Computed values

| Crystal | Symmetry | Functional | Result |
|---|---|---|---|
| Cs2 Cu2 Ir1 O6 | No. 166 | r²SCAN | formation energy per atom -1.01 eV atom⁻¹ |
| FrNbCl6 | C2/c | r2SCAN+rVV10 | me* 4.90 m_0 |
| Cl5 Fr1 | No. 12 | r2SCAN+rVV10 | 3p orbital population per Cl atom (occupied states) 5.2; occupied Cl 3p band center relative to the valence band maximum -2.01 eV |
| Al5 Co1 Rh4 | No. 123 | r²SCAN | Re(ε) at 633 nm 0.02; dielectric loss factor ε″ at 633 nm wavelength 15 |
| Cl8 Pt1 S2 | No. 14 | r2SCAN+rVV10 | S–Cl nearest-neighbor distance 2.00 Å; Pt–Cl nearest-neighbor distance 2.33 Å |
| C8H12N6O3 | No. 2 | r2SCAN+rVV10 shifted to the HSE06 gap | static refractive index n(0) 1.71; high-frequency relative permittivity 2.93; n(589 nm) 1.75; Δn(λ → ∞) 0.216; birefringence (λ = 589 nm) 0.249; Abbe number Vd 27 |
| Sr2RhAs | Amm2 | r2SCAN+rVV10 | second-order elastic constant C44 24.9 GPa; second-order elastic constant C55 18.5 GPa; second-order elastic constant C66 10.8 GPa |
| Ba3 Pd3 Zn2 | No. 63 | r²SCAN | wavelength of the dip in reflectivity 460 nm; minimum reflectance of the dip 41 % |
| Fe2 Mg3 O5 | No. 2 | r2SCAN+U | mean Bader effective charge QB of Mg 1.75 e; mean Bader effective charge QB of Fe 1.40 e; mean Bader effective charge QB of O -1.61 e |
| Hg1 K4 Sb2 | No. 166 | r2SCAN+rVV10 | Sb-site Vzz 24.6 ×10²¹ V/m²; Sb-site field-gradient asymmetry parameter 0.00; modulus of the antimony nuclear quadrupole coupling e²Qq/h 323 MHz; maximum antimony nuclear quadrupole resonance (NQR) frequency 96.8 MHz |
| AgBi2PtO6 | R3 | r²SCAN | hyperbolic window width 0.00 eV; avg. Im ε_inter for λ from 800 to 2500 nm 4.4 |
| Cu1 Se3 Y4 | No. 139 | r²SCAN | CIELAB lightness 65; CIELAB a* 3; yellowness (b*) 7; chroma C* 8 |